Calculated properties

Q: What does r²SCAN+D3(BJ) give for Br_{Se} (site 1 of 9) in ordered HfSe1.8Te0.2 [P3m1] (1 in every 27 substituted)?
A: The substitution energy is 0.01 eV.

Task: estimate the r2SCAN meta-GGA result for Pb substituting for Ta (site 2 of 2) in Ta5Nb3C8 [P4/mmm] (1 in 10).
Answer: density of states within about 0.4 eV of the Fermi level 0.321 states/eV per atom

Q: What does r2SCAN meta-GGA give for a Ti2Ni3Cu3(10-10) slab [R32] (thickness t = 3.9 Å)?
A: The surface energy is 2.12 J/m2.

Task: estimate the DFT (PBEsol) result for a Fe2NiGa(100) slab [I4/mmm] (thickness t = 3.5 Å).
Answer: work function 4.47 eV